Computed values

(101) surface of α-cristobalite SiO₂ with 4.9 Q³ silanols per nm², reaction O-SiHCl2* + H → O-SiHCl* + HCl (ligand's removal by a hydrogen atom; following O-H* + SiHCl3 → O-SiHCl2* + HCl; the grafted Si is bonded to one O of the surface), 1.63 nm² cell by r²SCAN+rVV10 → pre-reaction HOMO level of the slab relative to E_vac -8.08 eV, lowest unoccupied energy level of the starting slab with respect to vacuum -1.37 eV, out-of-plane dipole moment change per cell from the starting surface to the transition state (outward positive) 0.01 e Å
silicon (100)-(2×1) with a single hydrogen on each dimer atom, 1.18 nm² cell by HSE06//r²SCAN+rVV10 → slab VBM vs. vacuum -5.46 eV, CBM of the slab vs. vacuum -3.59 eV
Si0.5Ge0.5(100)-(2×1), with one Cl on each dimer atom, etch step (*Ge)2(*SiCl)GeCl + H(g) → (*Ge)(*SiCl)GeHCl + *Ge• (H• breaking the Ge-Ge back bond), at a site with one Ge that starts bonded to Cl at 2.16, Ge at 2.44, Ge at 2.45 and Si at 2.47 Å, whose 2.45 Å bond breaks, 1.22 nm² cell by r²SCAN+rVV10 (remark: its k-points omit Γ, so the gap may be too wide; one random arrangement of the alloy) → E_HOMO (slab, before reaction, vs. vacuum) -6.30 eV, pre-reaction lowest unoccupied energy level of the slab with respect to vacuum -4.82 eV
β-Si3N4(10-10) with 4.5 NH2 and 4.5 NH per nm², etch step (*N)3Si(OH) + H2O(g) → (*N)2Si(OH)2 + *NH (H2O breaking the Si-N back bond), 1.32 nm² cell by r²SCAN+rVV10 → E_HOMO (slab, before reaction, vs. vacuum) -4.98 eV, pre-reaction lowest unoccupied energy level of the slab with respect to vacuum -0.76 eV
amorphous HfO2 with 6.7 F per nm², full inhibitor layer of butanethiol (bound by BuSH + F* → C4H9S* + HF), 1.19 nm² cell, 4.2 molecules per nm² by r²SCAN+rVV10 (remark: one patch of a glass that a learned potential made; sensitive to the site; the full layer is unfavourable at 200 °C and 100 Pa; the slab has a lower form; this layer may not form) → HOMO level of the slab relative to vacuum -5.30 eV, LUMO energy of the slab relative to the vacuum level -2.08 eV
initially bare α-Al2O3(0001), after adsorbing 0.7 HCl per nm², 1.37 nm² cell by HSE06//r²SCAN+rVV10 → slab VBM vs. vacuum -7.85 eV, CBM of the slab vs. vacuum -1.81 eV
(110) surface of germanium with every outermost atom terminated by a single hydrogen atom, etch step (*Ge)(*GeH)2GeH + HCl(g) → (*Ge)(*GeH)2GeCl + H2(g) (HCl replacing H), 1.36 nm² cell by r²SCAN+rVV10 (remark: its k-points omit Γ, so the gap may be too wide) → E_HOMO (slab, before reaction, vs. vacuum) -4.97 eV, pre-reaction lowest unoccupied energy level of the slab with respect to vacuum -2.84 eV, vacuum-aligned highest occupied level of the product slab, free of gaseous products -5.20 eV